DFT results

1. α-Al2O3 (R-3c), Sn on Al's site, net spin 1 μB at charge 0 and 0 μB at charge -1: HISS (remark: one charge is never the lowest (negative U)) configuration coordinate displacement ΔQ for the 0/-1 transition 2.40 amu^½ Å, maximum atomic displacement between charge states 0 and -1 0.18 Å
2. tungsten carbide (P-6m2), interstitial Ar (Ar_i) diffusion, at rest Ar takes a site of C and pushes that atom out, in the fastest direction, nearly isotropic, under 1 bar of Ar, as if the solution stayed dilute and no compound formed: r2SCAN+rVV10 + harmonic transition-state theory on rescaled r2SCAN geometries and vibrations (remark: not checked against measurements; the small cell strains the interstitial, raising its energy; the small cell strains the saddle, raising its energy) base-10 logarithm of the permeability in atoms per meter per second at 100 °C -247.2, base-10 logarithm of the permeability in atoms per meter per second at 400 °C -130.2, base-10 logarithm of the permeability in atoms per meter per second at 800 °C -75.9
3. (110) surface of molybdenum with a 2×1 superstructure of oxygen in threefold hollows at half-monolayer coverage, surface Mo atom (bonded to O and 10 Mo, and to O of the adsorbate; 1.1 Å below the adsorbate-free surface's top heavy atom) beside reacted dicobalt hexacarbonyl tert-butylacetylene (rearranged), surface coverage 0.55 nm⁻²: r2SCAN+rVV10 (remark: other products may be lower) internuclear distance of the molybdenum-oxygen bond 2.04 Å, Mo-Mo bond length (min) 2.62 Å, longest Mo–Mo bond 3.20 Å, surface–adsorbate Mo–O bond length 2.11 Å
4. SiCl3I on (110)-oriented tetragonal MoSi2 with a mixed Mo/Si terminating layer: rev-vdW-DF2 (remark: this method missed its lab check) energy of adsorption (negative = exothermic) -2.30 eV, energy of formation from HCl(g), SiH4(g), HI(g) and H2(g) -5.30 eV
5. diamond cubic silicon (Fd-3m), defect pair of Bi on a lattice site and a monovacancy, charge 0, spin 1/2, about Cs symmetry, nucleus: Si with 3 Si at 2.34 to 2.35 Å, 3.85 Å from the atom with the most spin: PBEsol on HSE06 geometries (remark: the ground state is unsure; may be spin-contaminated) local spin population from Voronoi analysis -0.092 electrons
6. Ta2N (P-31m), Br migration by the interstitial mechanism, in the fastest direction, within the (001) plane: r2SCAN+rVV10 + harmonic transition-state theory on rescaled r2SCAN geometries and vibrations (remark: not checked against measurements; the lowest interstitial has a host atom off its site, which may take a high barrier to reach; in the undisturbed crystal it would dissolve less, bind to vacancies more strongly and perhaps move faster; the small cell strains the interstitial, raising its energy; the small cell strains the saddle, raising its energy; most of the impurity would be trapped at vacancies, so a measured diffusivity would be lower; reaching this path from the most stable site may cost more) log10 of the diffusion coefficient in m²/s at 100 °C -16.1, log10 of the diffusion coefficient in m²/s at 400 °C -12.3, log10 of the diffusion coefficient in m²/s at 800 °C -10.5, Arrhenius activation energy Ea of diffusion at 400 °C 0.63 eV, log10 D0 (D0 in m²/s, T = 400 °C) -7.6
7. β-Si3N4(0001) with 6.0 NH2 and 6.0 NH per nm², reaction N-TaCl4* + N2H4 → N-TaCl3(NHNH2)* + HCl (co-reactant's ligand exchange; following N-H* + TaCl5 → N-TaCl4* + HCl; the grafted Ta is bonded to one N of the surface; one surface proton has also moved), 1.50 nm² cell: transition-state theory on rev-vdW-DF2//r2SCAN+rVV10 (remark: r2SCAN+rVV10 missed its lab check on barriers; a higher saddle may lie on the way; other bonds change too; the products lie above the transition state) log10 k for the surface reaction of the adsorbed reactant (k in s⁻¹, 400 °C) 2.9
8. tin-doped GaSb (F-43m) with a dopant concentration of 5.5×10²⁰ atoms/cm³ (3.12% of the gallium replaced), periodically repeated neutral impurity, at the pure host's r2SCAN+rVV10 lattice constants, SOC not included: LAK on r2SCAN geometries (remark: not checked against measurements) band velocity at EF normalised to the undoped value after correction for band folding by the dopant array 0.98, spectral weight of the band crossing EF after unfolding 89 %, Sn contribution to the band at the Fermi level 5.3 %, site-projected band weight at the Fermi surface (replaced atom, before doping) 1.5 %
9. OH⁻ attack on a Si(OH)3-Ge(GeH3)3 cluster representing SiGe with Si–Ge bond rupture in aqueous medium, microsolvated by 3 extra waters, 1 mol/L etchant, associative route: ωB97M-V/C-PCM//B3LYP-D4 (remark: this method missed its lab check; ωB97M-V's barriers for Ge and SiGe are far above those from measured etch rates) effective activation Gibbs energy at 25 °C (maximum rise above the lowest preceding minimum, reactants included) 49.4 kJ/mol, log10 of the Eyring rate constant per bond (s⁻¹) at 25 °C and 1 M etchant 4.1
10. a free-standing (110) film of 10 cation layers cut from zinc blende (F-43m) GaN, indexed on a 4.5 × 4.5 × 4.5 Å cell, 2×2 cell, with 3 HF taken up on each face per 57 Å² cell: r2SCAN+rVV10 (remark: not checked against measurements) interlayer spacing between cation layers 1 and 2 (numbered from the surface, averaged over both faces) 1.536 Å, interlayer spacing between cation layers 2 and 3 (numbered from the surface, averaged over both faces) 1.604 Å, interlayer spacing between cation layers 3 and 4 (numbered from the surface, averaged over both faces) 1.584 Å, interlayer spacing between cation layers 4 and 5 (numbered from the surface, averaged over both faces) 1.592 Å, interlayer spacing between cation layers 5 and 6 (numbered from the surface, averaged over both faces) 1.589 Å
11. amorphous HfO2/amorphous SiO2 stack sandwiched between TiN(001) electrodes with 1.7 additional oxygen atoms/nm², O atom (bonded to 3 Hf at 1.95 to 2.21 Å; 3.3 Å from the defect's centre; 4.3 Å into the amorphous HfO2 from the electrode's outer plane) at Cl on O's site (2.4 Å into the amorphous HfO2 from the electrode's outer plane) in a stack: LAK ΔSCF on r2SCAN geometries (remark: atoms' shifts narrowly missed their lab check; one small model of the interface; the stack has a lower, rebuilt form; includes a wider rearrangement of the stack) change in the same atom's O 1s binding energy on introducing the defect 0.67 eV
12. wurtzite BeO with Zn on 25% of the cation sites, stress-free, one quasi-random Be36Zn12O48 cell, lowest unconstrained path found for polarization reversal in 48 formula units: DFT-LDA (remark: not checked against measurements) polarization switching barrier 60.4 meV per formula unit
13. sinoite (disilicon dinitride oxide), defect pair of substitutional Al on the Si site and substitutional Al on the Si site, charge-state-specific ground-state geometry: DD-r2SCAN (remark: the supercell may bias an open shell's anisotropy; not checked against measurements) formation energy sensitivity to equibiaxial tensile strain in the (001) plane for the defect with charge 0, ∂E_form/∂ε -183 meV/%, strain derivative of the defect formation energy under uniaxial tension along [100], charge state 0 -98 meV/%
14. gas-phase dissociation CrO2(OH)(OtBu)⁻ → CrO(OH)(OtBu) + O⁻: ωB97M-V//ωB97X-D3(BJ) (remark: not checked against measurements; the double hybrid and the other functionals disagree) energy change on dissociation at 0 K 5.38 eV
15. hydroxylated α-cristobalite SiO2(101) with 4.9 single silanols per nm², reaction O-SiH2Me* + O3 → O-SiHMe(OOOH)* (oxidant's insertion; following O-H* + SiH3Me → O-SiH2Me* + H2; the grafted Si is bonded to one O of the surface), 1.63 nm² supercell: HSE06-D3(BJ)//r2SCAN+rVV10 (remark: not checked against measurements; one determinant describes ozone poorly) Ea from the adsorbed state 0.32 eV, ΔE‡ measured from the infinitely separated reactants 0.05 eV, reverse reaction barrier 3.70 eV, overall kinetic barrier (largest cumulative energy climb between any state and a later one) 0.32 eV
16. monoclinic ZrO2 (P21/c), C on O's site next to Cl on O's site, charge +3, on the O site with 3 Zr at 2.05 to 2.16 Å: r2SCAN meta-GGA Bader charge of one O atom 2.9 Å from the defect center (higher value of the 2 types at that distance) -1.23 e, atoms-in-molecules (AIM) charge of one zirconium atom 3.4 Å from the defect's center 2.64 e, atoms-in-molecules (AIM) charge of one zirconium atom 3.8 Å from the defect's center 2.62 e, atoms-in-molecules (AIM) charge of one oxygen atom 3.9 Å from the defect's center -1.34 e, atoms-in-molecules (AIM) charge of one oxygen atom 4.0 Å from the defect's center -1.35 e, atoms-in-molecules (AIM) charge of one oxygen atom 4.1 Å from the defect's center -1.29 e